BaSrCu2As4 in Amm2 | DFT (r2SCAN) | Vzz at the Ba nucleus: 1.79 ×10²¹ V/m² | electric field gradient asymmetry η at the barium nucleus: 0.21 | magnitude of CQ(Ba): 10.2 MHz | highest Ba NQR frequency: 5.15 MHz | Vzz at the Sr nucleus: 1.33 ×10²¹ V/m² | electric field gradient asymmetry η at the strontium nucleus: 0.16